Relaxed structures from a DFT study of interstitial O near the interface of amorphous HfO2 on amorphous SiO2

They can include metastable forms and reference structures, such as a clean host or a free molecule. Learned potentials proposed many of the starting structures, and made any amorphous part.

A periodic cell (Hf40O151Si35, charge +2), relaxed in HSE06:
226
Lattice="11 0 0 0 11 0 0 0 24.3671" pbc="T T T"
O 6.947 3.704 0.105
Hf 7.997 7.38 0.121
Si 7.93 2.408 0.193
Hf 3.234 10.783 0.219
O 0.714 8.704 0.464
O 1.129 3.28 0.565
Hf 4.309 7.649 0.871
O 6.988 1.282 0.961
O 9.261 2.847 1.058
Hf 10.583 4.679 1.127
O 6.223 8.065 1.245
Hf 10.754 10.325 1.247
O 1.545 0.274 1.282
O 8.711 5.845 1.442
O 9 8.738 1.398
Hf 7.239 10.106 1.485
O 3.933 0.913 1.86
O 3.344 9.285 1.881
O 9.037 0.182 1.964
Hf 2.18 2.124 2.05
O 0.652 5.925 2.288
O 4.207 3.414 2.498
O 3.46 6.742 2.467
Hf 5.652 1.984 2.646
O 0.207 9.144 2.938
O 5.794 10.818 2.911
O 0.203 1.571 2.994
O 7.376 3.044 2.968
Hf 9.255 1.931 3.066
Hf 7.903 4.999 3.145
O 9.828 4.175 3.212
Hf 1.66 7.682 3.191
O 7.57 9.244 3.334
O 1.614 3.559 3.402
Hf 9.345 8.348 3.421
Hf 3.693 10.493 3.48
Hf 4.027 5.112 3.625
O 5.995 5.556 3.59
O 2.556 1.062 3.931
Hf 0.419 5.04 4.298
O 8.345 6.716 4.266
O 8.21 0.66 4.368
O 10.952 7.158 4.414
O 2.759 8.8 4.478
O 5.442 1.702 4.619
O 2.227 6.03 4.592
Hf 6.649 10.224 4.833
Hf 1.127 2.054 4.964
O 10.001 2.391 5.186
O 4.652 10.259 5.218
O 3.948 3.933 5.321
O 9.345 9.137 5.333
O 7.629 4.484 5.407
O 6.157 8.277 5.413
O 4.53 6.356 5.537
Hf 6.603 6.324 5.605
O 0.305 0.26 5.756
O 1.324 3.917 5.819
O 10.209 5.334 5.996
Hf 9.222 0.411 6.068
Hf 4.155 8.427 6.079
Hf 9.921 7.366 6.215
Hf 4.531 2.236 6.284
Hf 9.059 3.702 6.505
Hf 2.823 5.229 6.527
O 2.49 1.653 6.62
O 7.338 10.728 6.687
O 8.118 6.848 7.012
O 0.513 8.194 7.134
O 8.457 1.893 7.205
Hf 0.868 10.221 7.307
O 2.777 9.745 7.432
O 3.289 7.069 7.47
O 4.951 0.64 7.554
O 5.989 2.936 7.562
O 5.141 8.871 7.835
O 9.821 10.379 7.84
O 3.486 3.773 7.949
O 1.307 5.649 7.939
O 5.941 5.83 8.049
O 0.181 3.113 8.108
Hf 6.835 1.024 8.227
Hf 1.978 2.322 8.433
O 8.955 4.365 8.427
Hf 1.761 7.557 8.72
O 0.887 0.584 8.854
Hf 7.897 6.105 8.904
Hf 4.104 10.389 8.949
Hf 5.244 4.069 9.171
Hf 10.943 4.755 9.165
O 9.899 6.614 9.208
Hf 5.043 7.468 9.221
O 3.392 1.32 9.511
O 0.497 9.044 9.637
O 6.186 10.509 9.593
O 8.567 1.188 9.71
O 7.05 7.708 9.715
O 3.294 8.522 9.67
Hf 10.13 10.826 9.727
O 4.03 5.845 9.882
O 6.064 2.25 10.045
O 6.999 4.664 10.139
O 1.502 3.731 10.398
O 1.213 6.361 10.388
Hf 8.039 2.953 10.626
O 9.172 9.33 10.732
O 9.94 3.746 10.871
Hf 10.495 7.689 10.885
O 4.093 3.686 10.959
Hf 7.129 9.389 11.001
O 5.225 8.379 11.221
O 3.964 10.63 11.248
Hf 4.313 1.724 11.341
Hf 2.836 5.246 11.287
O 10.747 0.936 11.561
O 8.964 6.655 11.766
Hf 0.417 2.914 11.897
Si 4.241 9.307 12.137
O 7.378 10.921 12.181
O 2.408 1.943 12.331
O 7.898 2.462 12.477
O 0.456 7.512 12.577
O 10.797 0.373 12.86
O 5.473 1.598 12.905
O 7.28 8.187 12.932
O 2.979 8.622 12.889
O 3.464 5.888 13.031
Si 7.033 1.209 13.08
Si 8.395 6.999 13.218
O 0.795 4.072 13.399
O 5.23 9.707 13.388
O 0.281 1.462 13.649
Si 2.014 1.319 13.774
O 2.277 10.791 13.906
O 7.711 5.77 14.002
Si 0.074 7.498 14.13
Si 6.191 8.634 14.116
O 9.473 7.724 14.193
Si 2.386 9.235 14.282
Si 4.324 6.031 14.397
O 5.396 7.266 14.37
O 7.44 0.914 14.608
O 5.009 4.579 14.611
O 9.554 4.118 14.695
Si 0.116 4.545 14.825
O 0.957 8.687 14.765
O 0.397 6.122 14.899
O 2.59 2.181 14.959
Si 8.23 4.865 15.255
O 7.08 9.349 15.251
O 3.391 9.112 15.523
Si 7.663 10.811 15.748
O 7.11 3.848 15.826
O 3.523 6.317 15.787
Si 5.497 3.854 15.983
O 4.89 2.361 16.158
O 0.653 3.868 16.165
O 9.212 10.873 16.233
Si 3.366 1.903 16.382
O 8.694 5.85 16.443
O 3.161 0.372 16.751
O 0.318 1.333 16.911
Si 3.382 9.81 16.983
O 6.816 0.178 17.06
Si 4.244 6.16 17.247
Si 0.932 2.792 17.339
O 4.887 4.665 17.252
Si 9.993 0.567 17.482
O 2.54 2.734 17.485
O 5.543 7.101 17.461
O 4.798 9.63 17.66
Si 8.895 5.755 18.04
O 2.338 9.085 17.964
Si 6.166 10.239 18.181
O 9.154 1.704 18.291
O 3.182 6.57 18.386
O 8.877 4.225 18.496
O 10.231 6.536 18.466
O 7.054 8.939 18.552
O 10.318 10.447 18.596
O 0.269 3.206 18.745
Si 6.481 7.433 18.74
O 7.695 6.427 18.821
Si 9.697 3.003 19.105
Si 2.574 7.921 19.075
O 5.916 0.141 19.476
O 1.185 7.578 19.733
Si 10.65 7.202 19.874
O 5.75 7.193 20.148
Si 9.832 10.148 20.115
O 3.529 8.466 20.279
O 9.836 8.547 20.271
O 8.358 10.72 20.443
Si 6.94 0.451 20.669
O 9.521 2.895 20.709
O 7.09 2.042 20.784
O 10.443 6.13 21.077
O 10.858 10.899 21.126
Si 4.584 7.606 21.163
Si 8.198 2.843 21.634
O 3.8 6.314 21.728
O 7.651 4.309 22.006
O 6.239 10.931 22.016
O 5.304 8.475 22.351
O 0.977 7.543 22.541
Si 0.377 0.354 22.575
O 0.933 1.89 22.567
Si 10.625 6.592 22.621
O 5.09 4.259 22.709
O 2.5 4.142 22.795
Si 3.769 5.179 22.894
O 1.679 10.315 22.921
O 8.416 2.054 23.05
Si 6.059 9.732 23.04
O 9.365 7.435 23.116
Si 6.579 4.643 23.179
Si 1.888 2.823 23.503
Si 1.541 8.7 23.473
O 6.701 6.168 23.613
O 10.778 5.38 23.689
O 10.381 0.046 23.777
O 3.118 8.659 23.846
O 7.449 9.365 23.793
O 3.005 1.82 24.126
O 3.84 5.969 24.294
O 5.198 10.277 24.32

A periodic cell (Hf40O151Si35, charge +2), relaxed in HSE06:
226
Lattice="11 0 0 0 11 0 0 0 24.3671" pbc="T T T"
O 7.029 3.701 0.097
Hf 8.036 7.375 0.127
Si 7.993 2.394 0.203
Hf 3.297 10.762 0.254
O 0.803 8.696 0.512
O 1.194 3.289 0.58
Hf 4.339 7.6 0.908
O 7.035 1.274 0.96
O 9.306 2.831 1.099
Hf 10.609 4.65 1.143
O 6.248 8.038 1.23
O 1.592 0.262 1.309
Hf 10.8 10.318 1.278
O 9.039 8.734 1.391
O 8.73 5.852 1.492
Hf 7.262 10.096 1.477
O 3.964 0.891 1.905
O 3.415 9.275 1.895
O 9.058 0.153 1.969
Hf 2.213 2.109 2.08
O 0.661 5.891 2.308
O 4.196 3.38 2.529
O 3.451 6.696 2.487
Hf 5.661 1.957 2.697
O 5.823 10.792 2.933
O 0.2 1.518 3.013
O 7.383 3.021 2.995
O 0.21 9.114 2.964
Hf 9.252 1.895 3.085
O 9.826 4.147 3.239
Hf 7.912 4.975 3.183
Hf 1.646 7.638 3.217
O 7.551 9.158 3.298
O 1.602 3.526 3.427
Hf 9.341 8.297 3.399
Hf 3.709 10.468 3.51
O 5.982 5.495 3.642
Hf 3.996 5.068 3.668
O 2.55 1.025 3.967
Hf 0.399 5.003 4.325
O 8.34 6.678 4.319
O 8.176 0.6 4.352
O 10.922 7.119 4.415
O 2.764 8.757 4.488
O 5.364 1.68 4.641
O 2.199 5.995 4.624
Hf 6.661 10.115 4.831
Hf 1.096 1.988 4.989
O 9.972 2.328 5.193
O 4.67 10.19 5.238
O 9.275 9.108 5.305
O 3.893 3.886 5.358
O 6.131 8.192 5.445
O 7.652 4.439 5.456
Hf 6.553 6.232 5.639
O 4.485 6.3 5.573
O 0.264 0.196 5.81
O 1.276 3.871 5.835
O 10.19 5.312 6.041
Hf 9.173 0.363 6.056
Hf 4.128 8.37 6.102
Hf 9.838 7.324 6.194
Hf 4.432 2.167 6.319
Hf 9.09 3.635 6.562
Hf 2.76 5.16 6.569
O 2.399 1.604 6.666
O 7.281 10.675 6.688
O 8.057 6.796 7.045
O 0.444 8.113 7.139
O 8.362 1.852 7.155
O 2.71 9.718 7.439
Hf 0.788 10.142 7.374
O 3.199 7.019 7.485
O 4.88 0.55 7.579
O 5.889 2.875 7.575
O 9.715 10.299 7.805
O 5.073 8.783 7.905
O 0.024 3.086 8.026
O 3.397 3.688 7.967
O 1.256 5.542 8.033
O 5.831 5.764 8.069
Hf 6.762 0.994 8.212
Hf 1.833 2.286 8.491
O 8.8 4.246 8.521
Hf 1.658 7.441 8.751
O 0.725 0.557 8.936
Hf 7.804 6.045 8.905
Hf 4.024 10.301 8.951
Hf 5.108 3.999 9.215
Hf 10.837 4.653 9.247
O 9.783 6.499 9.3
Hf 4.872 7.324 9.257
O 3.301 1.248 9.505
O 8.415 1.164 9.619
O 0.392 8.986 9.588
O 3.172 8.434 9.679
O 6.14 10.458 9.716
Hf 9.948 10.756 9.693
O 6.942 7.627 9.781
O 3.822 5.724 9.913
O 5.969 2.22 10.026
O 6.865 4.66 10.175
O 1.394 3.53 10.311
Hf 7.977 2.988 10.525
O 1.085 6.291 10.501
O 9.005 9.209 10.643
O 9.885 3.625 10.876
Hf 10.46 7.673 10.933
O 3.996 3.591 11.038
Hf 7.002 9.22 11.006
O 5.103 8.199 11.222
O 3.853 10.514 11.208
Hf 4.2 1.62 11.321
Hf 2.636 5.068 11.409
O 10.08 0.802 11.61
Hf 0.306 2.636 11.954
O 9.115 6.591 11.993
Si 4.215 9.237 12.116
O 7.922 0.069 12.221
O 2.313 1.772 12.283
O 7.815 2.642 12.447
O 9.32 0.131 12.597
O 0.412 8.018 12.601
O 5.572 1.335 12.724
O 0.95 4.267 12.961
O 3.477 5.893 12.985
O 7.401 8.198 12.973
Si 7.118 1.357 13.09
O 3.082 8.675 13.091
O 5.488 9.728 13.079
Si 8.518 7.049 13.395
Si 1.859 1.354 13.834
O 0.334 1.844 13.775
O 1.963 10.787 13.982
Si 0.15 7.64 14.143
Si 6.252 8.68 14.075
O 7.757 5.918 14.241
O 9.629 4.157 14.287
Si 4.344 6.083 14.334
O 5.371 7.373 14.305
Si 0.213 4.563 14.444
O 9.552 7.831 14.368
Si 2.414 9.329 14.429
O 7.454 1.021 14.609
O 5.107 4.67 14.577
O 0.478 6.133 14.567
O 2.834 2.111 14.842
O 1.125 8.575 15.011
Si 8.414 4.776 15.195
O 7.056 9.467 15.22
O 3.534 9.4 15.581
O 3.51 6.368 15.701
O 7.217 3.837 15.762
O 0.709 3.879 15.801
Si 7.654 10.913 15.765
Si 5.601 3.962 15.96
O 4.944 2.504 16.222
O 9.188 10.962 16.272
Si 3.408 2.026 16.361
O 9.181 5.428 16.445
O 3.131 0.556 16.928
O 0.309 1.458 16.86
O 6.764 0.296 17.033
Si 0.897 2.968 17.124
Si 3.398 9.989 17.091
O 5.052 4.869 17.192
Si 4.215 6.267 17.17
O 2.505 2.962 17.32
O 5.34 7.402 17.405
Si 10.012 0.692 17.48
O 2.357 9.112 17.949
O 4.752 9.866 17.879
Si 8.943 5.74 18.008
O 7.606 6.559 18.179
Si 6.188 10.405 18.235
O 9.168 1.845 18.268
O 3.103 6.538 18.303
O 0.177 3.501 18.473
O 10.185 6.602 18.527
O 7.058 9.07 18.519
Si 6.457 7.563 18.569
O 10.375 10.592 18.605
O 8.735 4.371 18.82
Si 2.595 7.913 19.031
Si 9.714 3.135 19.099
O 6.051 0.321 19.523
O 1.219 7.614 19.741
Si 10.681 7.257 19.905
O 5.903 7.176 20.039
Si 9.925 10.227 20.123
O 3.63 8.391 20.194
O 9.893 8.625 20.266
O 8.467 10.803 20.486
Si 7.066 0.552 20.73
O 9.712 2.897 20.713
O 7.242 2.137 20.845
O 10.479 6.182 21.104
Si 4.724 7.58 21.074
O 10.982 10.919 21.141
Si 8.397 2.891 21.669
O 3.967 6.29 21.693
O 6.351 -0.001 22.055
O 7.849 4.356 22.051
O 5.404 8.524 22.228
Si 0.47 0.349 22.606
O 1.028 1.884 22.603
O 1.049 7.523 22.584
O 5.22 4.234 22.664
Si 10.678 6.6 22.656
O 2.619 4.123 22.798
Si 3.899 5.157 22.864
Si 6.122 9.748 23.01
O 1.765 10.298 22.96
O 8.568 2.076 23.079
Si 6.696 4.639 23.162
O 9.437 7.463 23.156
Si 1.981 2.825 23.532
Si 1.619 8.681 23.512
O 6.769 6.169 23.586
O 10.802 5.368 23.709
O 10.461 0.023 23.794
O 7.488 9.35 23.794
O 3.2 8.623 23.864
O 3.077 1.815 24.18
O 3.949 5.937 24.272
O 5.251 10.282 24.291

A periodic cell (Hf40O151Si35, charge +1, net moment 1 μB), relaxed in HSE06:
226
Lattice="11 0 0 0 11 0 0 0 24.3671" pbc="T T T"
O 6.997 3.703 0.101
Hf 8.033 7.372 0.149
Si 7.967 2.398 0.206
Hf 3.308 10.777 0.21
O 0.784 8.75 0.539
O 1.189 3.278 0.554
O 7.008 1.277 0.948
Hf 4.339 7.627 0.88
O 9.291 2.83 1.08
Hf 10.603 4.638 1.142
O 6.25 8.046 1.235
O 1.64 0.274 1.278
O 9.023 8.729 1.407
Hf 10.82 10.404 1.353
O 8.734 5.837 1.473
Hf 7.259 10.095 1.481
O 3.987 0.911 1.855
O 3.437 9.293 1.858
O 9.021 0.163 1.968
Hf 2.234 2.119 2.046
O 0.666 5.885 2.285
O 4.181 3.4 2.51
O 3.457 6.727 2.457
Hf 5.658 1.971 2.673
O 0.176 1.431 2.923
O 5.825 10.81 2.916
O 7.381 3.03 2.968
O 0.211 9.137 2.979
Hf 9.25 1.897 3.089
O 9.829 4.144 3.222
Hf 7.915 4.978 3.177
Hf 1.643 7.643 3.2
O 7.56 9.191 3.321
O 1.537 3.483 3.392
Hf 9.345 8.317 3.416
Hf 3.717 10.474 3.476
Hf 4.034 5.111 3.644
O 6 5.541 3.595
O 2.559 1.038 3.903
Hf 0.413 4.999 4.312
O 8.35 6.693 4.301
O 8.195 0.62 4.364
O 10.936 7.115 4.399
O 2.764 8.773 4.449
O 5.402 1.696 4.622
O 2.219 5.995 4.578
Hf 6.66 10.165 4.835
Hf 1.131 1.994 4.964
O 10.01 2.343 5.16
O 4.666 10.212 5.205
O 3.933 3.914 5.31
O 9.328 9.104 5.325
O 7.644 4.453 5.405
O 6.152 8.229 5.425
O 4.513 6.323 5.543
Hf 6.582 6.284 5.625
O 0.306 0.195 5.708
O 1.314 3.886 5.806
O 10.203 5.3 6.01
Hf 9.223 0.36 6.072
Hf 4.134 8.396 6.098
Hf 9.87 7.313 6.207
Hf 4.496 2.221 6.309
Hf 9.071 3.642 6.519
Hf 2.799 5.181 6.547
O 2.472 1.651 6.588
O 7.325 10.672 6.686
O 8.074 6.806 7.028
O 0.489 8.071 7.125
O 8.409 1.853 7.154
Hf 0.83 10.11 7.255
O 2.776 9.71 7.361
O 4.918 0.589 7.526
O 3.22 7.032 7.451
O 5.959 2.899 7.584
O 9.825 10.365 7.792
O 3.465 3.716 7.924
O 5.109 8.79 7.862
O 0.075 3.058 8.023
O 1.296 5.552 7.989
O 5.867 5.789 8.079
Hf 6.806 0.979 8.212
Hf 1.89 2.264 8.436
O 8.869 4.301 8.424
O 0.926 0.494 8.724
Hf 1.717 7.459 8.759
Hf 7.832 6.053 8.915
Hf 4.048 10.351 8.921
Hf 5.174 4.025 9.194
Hf 10.867 4.682 9.162
O 9.831 6.54 9.222
Hf 4.966 7.407 9.279
O 3.361 1.286 9.487
O 8.466 1.139 9.65
O 0.467 8.975 9.583
O 6.122 10.466 9.583
O 3.236 8.494 9.658
O 6.986 7.633 9.765
Hf 10.139 10.847 9.756
O 3.886 5.807 9.914
O 6.003 2.213 10.05
O 6.938 4.621 10.153
O 1.437 3.59 10.277
O 1.123 6.287 10.455
Hf 8.003 2.906 10.589
O 9.113 9.302 10.663
O 9.877 3.742 10.844
Hf 10.44 7.692 10.87
O 4.028 3.638 10.967
Hf 7.094 9.368 10.977
O 10.806 0.964 11.223
Hf 4.279 1.673 11.326
O 5.176 8.35 11.258
O 3.912 10.594 11.259
Hf 2.706 5.126 11.351
Hf 0.33 2.725 11.772
O 8.994 6.655 11.867
Si 4.216 9.3 12.174
O 7.346 10.896 12.161
O 2.4 1.905 12.334
O 7.865 2.436 12.447
O 0.403 7.837 12.556
O 5.443 1.569 12.898
O 3.474 5.87 13
O 7.282 8.207 12.966
O 2.983 8.638 12.99
Si 7.007 1.187 13.055
O 0.939 4.132 13.148
Si 8.416 7.053 13.297
O 5.224 9.727 13.403
Si 2.066 1.362 13.811
O 0.354 1.661 13.797
O 10.558 0.632 14.049
O 2.181 10.817 13.979
O 7.732 5.85 14.123
Si 0.082 7.595 14.104
Si 6.176 8.65 14.132
O 9.482 7.799 14.271
O 9.607 4.103 14.389
Si 4.32 6.031 14.364
O 5.372 7.284 14.371
Si 2.391 9.275 14.368
Si 0.183 4.55 14.543
O 7.425 0.906 14.586
O 5.047 4.601 14.614
O 0.421 6.129 14.663
O 2.777 2.22 14.924
O 1.01 8.65 14.892
Si 8.358 4.79 15.183
O 7.045 9.36 15.292
O 3.429 9.231 15.597
O 3.472 6.311 15.732
O 7.184 3.846 15.793
Si 7.615 10.838 15.76
O 0.663 3.863 15.915
Si 5.569 3.924 15.996
O 4.927 2.462 16.299
O 9.142 10.903 16.316
Si 3.391 1.999 16.419
O 9.06 5.552 16.415
O 3.097 0.485 16.833
O 0.261 1.42 16.88
O 6.722 0.264 17.024
Si 3.341 9.92 17.059
Si 0.874 2.911 17.199
O 5.013 4.831 17.231
Si 4.194 6.24 17.192
O 2.478 2.873 17.423
O 5.35 7.35 17.413
Si 9.964 0.647 17.504
O 4.704 9.822 17.842
Si 8.919 5.747 18.003
O 2.298 9.111 17.981
Si 6.129 10.384 18.218
O 9.124 1.804 18.29
O 3.095 6.552 18.332
O 7.617 6.566 18.33
O 10.198 6.559 18.526
O 7.003 9.064 18.548
O 0.168 3.421 18.56
Si 6.426 7.551 18.606
O 10.354 10.566 18.637
O 8.727 4.336 18.744
Si 9.671 3.1 19.109
Si 2.564 7.918 19.059
O 5.976 0.31 19.503
O 1.193 7.605 19.772
Si 10.655 7.234 19.91
O 5.84 7.17 20.062
Si 9.869 10.199 20.142
O 3.59 8.417 20.221
O 9.846 8.594 20.265
O 8.4 10.776 20.463
Si 7.002 0.533 20.707
O 9.637 2.896 20.722
O 7.177 2.118 20.836
O 10.463 6.164 21.113
Si 4.674 7.586 21.096
O 10.892 10.897 21.185
Si 8.322 2.881 21.669
O 3.905 6.295 21.691
O 7.782 4.35 22.044
O 6.298 10.972 22.035
O 5.379 8.499 22.258
Si 0.426 0.355 22.628
O 0.992 1.888 22.576
O 1.011 7.536 22.612
O 5.176 4.249 22.676
Si 10.656 6.593 22.664
O 2.576 4.132 22.771
Si 3.851 5.167 22.865
O 1.726 10.308 22.947
Si 6.12 9.729 23.012
O 8.509 2.067 23.072
O 9.405 7.449 23.149
Si 6.654 4.65 23.178
Si 1.958 2.823 23.499
Si 1.58 8.704 23.531
O 6.738 6.175 23.609
O 10.789 5.357 23.705
O 10.45 0.068 23.849
O 3.171 8.641 23.842
O 7.494 9.347 23.78
O 3.079 1.819 24.109
O 3.901 5.952 24.267
O 5.258 10.26 24.295

A periodic cell (Hf40O151Si35, charge +1, net moment 1 μB), relaxed in HSE06:
226
Lattice="11 0 0 0 11 0 0 0 24.3671" pbc="T T T"
O 6.96 3.707 0.089
Hf 8.01 7.379 0.133
Si 7.938 2.408 0.191
Hf 3.268 10.787 0.209
O 1.15 3.28 0.549
O 0.736 8.736 0.489
O 6.99 1.285 0.946
Hf 4.316 7.644 0.873
O 9.265 2.844 1.058
Hf 10.584 4.659 1.134
O 6.23 8.058 1.228
O 1.588 0.276 1.264
Hf 10.78 10.37 1.293
O 9.009 8.738 1.393
O 8.713 5.849 1.457
Hf 7.245 10.108 1.479
O 3.954 0.919 1.848
O 3.389 9.297 1.861
O 9.021 0.176 1.955
Hf 2.197 2.124 2.042
O 0.654 5.907 2.276
O 4.186 3.413 2.496
O 3.452 6.743 2.458
Hf 5.645 1.984 2.66
O 0.183 1.511 2.933
O 0.203 9.144 2.949
O 5.805 10.818 2.908
O 7.371 3.041 2.961
Hf 9.245 1.918 3.073
O 9.821 4.162 3.207
Hf 7.9 4.993 3.167
Hf 1.644 7.664 3.196
O 7.556 9.211 3.315
O 1.569 3.526 3.386
Hf 9.34 8.331 3.411
Hf 3.702 10.489 3.474
Hf 4.022 5.116 3.631
O 5.989 5.552 3.587
O 2.546 1.051 3.901
Hf 0.409 5.024 4.3
O 8.343 6.706 4.286
O 8.193 0.638 4.352
O 10.934 7.137 4.394
O 2.749 8.796 4.458
O 5.399 1.704 4.614
O 2.215 6.018 4.577
Hf 6.653 10.187 4.828
Hf 1.125 2.029 4.955
O 10 2.37 5.159
O 4.659 10.23 5.202
O 3.932 3.927 5.304
O 9.326 9.118 5.315
O 7.629 4.469 5.395
O 6.151 8.247 5.415
O 4.51 6.34 5.532
Hf 6.579 6.3 5.624
O 0.297 0.224 5.67
O 1.309 3.909 5.8
O 10.194 5.318 5.989
Hf 9.217 0.39 6.063
Hf 4.136 8.412 6.09
Hf 9.875 7.333 6.203
Hf 4.498 2.234 6.302
Hf 9.058 3.67 6.505
Hf 2.805 5.2 6.537
O 2.472 1.667 6.585
O 7.322 10.699 6.677
O 8.081 6.825 7.018
O 0.495 8.11 7.104
O 8.415 1.876 7.16
Hf 0.841 10.148 7.211
O 2.775 9.7 7.371
O 4.913 0.612 7.533
O 3.263 7.037 7.467
O 5.965 2.913 7.577
O 5.12 8.826 7.842
O 9.842 10.387 7.774
O 3.47 3.736 7.924
O 1.293 5.598 7.946
O 0.104 3.08 8.04
O 5.895 5.804 8.055
Hf 6.808 0.995 8.214
Hf 1.905 2.283 8.438
O 8.898 4.335 8.408
O 0.946 0.506 8.69
Hf 1.73 7.508 8.724
Hf 7.854 6.071 8.91
Hf 4.054 10.367 8.927
Hf 5.191 4.032 9.192
Hf 10.896 4.715 9.151
O 9.859 6.578 9.192
Hf 4.995 7.433 9.245
O 3.359 1.299 9.505
O 0.481 9.004 9.591
O 6.131 10.482 9.574
O 8.473 1.148 9.655
O 7.011 7.67 9.727
O 3.259 8.502 9.657
Hf 10.17 10.861 9.74
O 3.96 5.814 9.912
O 5.998 2.224 10.055
O 6.954 4.631 10.135
O 1.457 3.664 10.298
O 1.163 6.319 10.399
Hf 8.005 2.912 10.593
O 9.147 9.328 10.683
O 9.874 3.771 10.836
Hf 10.461 7.697 10.851
O 4.027 3.646 10.971
Hf 7.119 9.388 10.963
O 10.881 1.001 11.163
O 5.207 8.365 11.233
Hf 4.248 1.686 11.346
Hf 2.751 5.177 11.314
O 3.924 10.599 11.256
Hf 0.318 2.769 11.788
O 8.971 6.652 11.782
Si 4.237 9.295 12.158
O 7.335 10.91 12.162
O 2.329 1.908 12.375
O 7.84 2.453 12.45
O 0.446 7.647 12.536
O 5.425 1.574 12.904
O 7.301 8.204 12.932
O 3.005 8.588 12.945
O 3.471 5.845 13.026
Si 6.991 1.197 13.059
Si 8.415 7.019 13.229
O 0.854 4.023 13.31
O 5.231 9.708 13.403
O 10.434 1.732 13.592
Si 2.087 1.323 13.852
O 2.44 10.8 13.947
O 7.714 5.81 14.03
Si 0.109 7.535 14.093
Si 6.203 8.633 14.109
O 0.401 1.149 14.236
O 9.503 7.725 14.208
O 5.402 7.263 14.348
Si 2.433 9.242 14.327
Si 4.339 6.017 14.379
O 7.412 0.908 14.588
O 9.597 4.175 14.635
O 5.046 4.579 14.636
Si 0.186 4.541 14.705
O 0.477 6.124 14.781
O 0.987 8.707 14.778
O 2.765 2.211 14.966
Si 8.286 4.893 15.246
O 7.088 9.345 15.257
O 3.405 9.111 15.601
Si 7.649 10.823 15.739
O 7.17 3.882 15.844
O 3.541 6.321 15.772
Si 5.558 3.893 16.018
O 0.688 3.854 16.071
O 4.971 2.403 16.272
O 9.191 10.915 16.255
Si 3.439 1.946 16.428
O 8.769 5.858 16.444
O 3.21 0.415 16.802
O 6.773 0.193 17.033
O 0.336 1.354 16.959
Si 3.384 9.848 17.038
Si 4.277 6.215 17.224
Si 0.945 2.838 17.3
O 4.946 4.732 17.271
O 5.573 7.167 17.418
Si 9.996 0.596 17.495
O 2.552 2.78 17.486
O 4.776 9.646 17.762
Si 8.917 5.777 18.042
O 2.313 9.148 18.014
Si 6.166 10.278 18.193
O 9.164 1.737 18.307
O 3.219 6.638 18.364
O 8.841 4.258 18.536
O 10.262 6.531 18.486
O 7.075 8.99 18.554
O 10.317 10.468 18.603
O 0.261 3.301 18.686
Si 6.497 7.483 18.711
O 7.72 6.49 18.789
Si 9.71 3.047 19.099
Si 2.586 7.957 19.089
O 5.951 0.199 19.479
O 1.215 7.561 19.756
Si 10.676 7.202 19.891
O 5.751 7.22 20.109
Si 9.85 10.156 20.124
O 3.535 8.492 20.302
O 9.867 8.554 20.273
O 8.378 10.724 20.462
Si 6.972 0.476 20.68
O 9.57 2.921 20.709
O 7.137 2.065 20.789
O 10.46 6.134 21.094
O 10.873 10.903 21.14
Si 4.605 7.621 21.153
Si 8.247 2.864 21.638
O 3.831 6.32 21.714
O 7.69 4.328 22.003
O 6.259 10.95 22.017
O 5.337 8.486 22.332
Si 0.396 0.357 22.589
O 0.955 1.893 22.559
Si 10.633 6.593 22.639
O 0.985 7.543 22.572
O 5.117 4.264 22.684
O 2.525 4.144 22.776
Si 3.794 5.181 22.878
O 1.697 10.315 22.92
O 8.451 2.067 23.049
Si 6.089 9.74 23.032
O 9.373 7.441 23.12
Si 6.603 4.651 23.167
Si 1.913 2.826 23.492
Si 1.552 8.709 23.493
O 6.716 6.174 23.602
O 10.774 5.372 23.696
O 10.41 0.06 23.801
O 3.136 8.656 23.839
O 7.473 9.367 23.785
O 3.037 1.824 24.102
O 3.858 5.963 24.281
O 5.228 10.283 24.31
